First-principles data

Crystal & Symmetry & Case & Functional & Remark & Result \\
\hline
IGZO (ZnInGaO4) & R3m & Cr dopant on a Zn site (CrZn), ordered configuration, +2 charge state, 2 unpaired spins, carrier scattering excluded, defect density 1e20 cm⁻³ & HSE06 (partly with r2SCAN force constants) + T-matrix and Boltzmann transport & the same calculation in r2SCAN missed its lab check on dopants that give free carriers; the defect's scattering is probably a little low; leaves out scattering by the defect's spin or reorientation; the real, disordered material conducts heat much less well & mean phonon-defect scattering rate τ⁻¹ at a frequency of 0.5 THz 0.028 ns⁻¹; mean phonon-defect scattering rate τ⁻¹ at a frequency of 1 THz 0.49 ns⁻¹; mean phonon-defect scattering rate τ⁻¹ at a frequency of 1.5 THz 3.3 ns⁻¹; mean phonon-defect scattering rate τ⁻¹ at a frequency of 2 THz 23 ns⁻¹; mean phonon-defect scattering rate τ⁻¹ at a frequency of 3 THz 56 ns⁻¹; mean phonon-defect scattering rate τ⁻¹ at a frequency of 4 THz 59 ns⁻¹ \\
α-gallium sesquioxide & R-3c & Fe at an interstitial site (Fe_i), q = +2, S = 4/2, without phonon–carrier scattering, n_def = 1×10²⁰ cm⁻³ & r2SCAN + T-matrix and Boltzmann transport & this method missed its lab check on dopants that give free carriers; the defect's scattering is probably a little low; leaves out scattering by the defect's spin or reorientation & mean phonon-defect scattering rate τ⁻¹ at a frequency of 1.5 THz 6.8 ns⁻¹; mean phonon-defect scattering rate τ⁻¹ at a frequency of 2 THz 27 ns⁻¹; mean phonon-defect scattering rate τ⁻¹ at a frequency of 3 THz 200 ns⁻¹; mean phonon-defect scattering rate τ⁻¹ at a frequency of 4 THz 150 ns⁻¹; mean phonon-defect scattering rate τ⁻¹ at a frequency of 6 THz 150 ns⁻¹; mean phonon-defect scattering rate τ⁻¹ at a frequency of 8 THz 200 ns⁻¹ \\
beta-carborundum & - & F at an interstitial site (F_i), N_defect = 1e20 cm^-3, charge state +1, free-carrier scattering omitted & r2SCAN + T-matrix and Boltzmann transport & this method missed its lab check on dopants that give free carriers; the defect's scattering is probably a little low; rough, as an atom is too loosely held to be harmonic & mean phonon-defect scattering rate τ⁻¹ at a frequency of 2 THz 0.24 ns⁻¹; mean phonon-defect scattering rate τ⁻¹ at a frequency of 3 THz 2.1 ns⁻¹; mean phonon-defect scattering rate τ⁻¹ at a frequency of 4 THz 2.5 ns⁻¹; mean phonon-defect scattering rate τ⁻¹ at a frequency of 6 THz 86 ns⁻¹; mean phonon-defect scattering rate τ⁻¹ at a frequency of 8 THz 55 ns⁻¹; mean phonon-defect scattering rate τ⁻¹ at a frequency of 12 THz 54 ns⁻¹ \\
2H-aluminium nitride & - & C dopant on a N site (CN), charge-neutral paramagnetic centers with 1 unpaired electron, N_def = 1×10^20 cm^-3 & r2SCAN + T-matrix and Boltzmann transport & this method missed its lab check; leaves out scattering by the defect's spin or reorientation & mean phonon-defect scattering rate τ⁻¹ at a frequency of 2 THz 15 ns⁻¹; mean phonon-defect scattering rate τ⁻¹ at a frequency of 3 THz 170 ns⁻¹; mean phonon-defect scattering rate τ⁻¹ at a frequency of 4 THz 310 ns⁻¹; mean phonon-defect scattering rate τ⁻¹ at a frequency of 6 THz 120 ns⁻¹; mean phonon-defect scattering rate τ⁻¹ at a frequency of 8 THz 69 ns⁻¹; mean phonon-defect scattering rate τ⁻¹ at a frequency of 12 THz 59 ns⁻¹ \\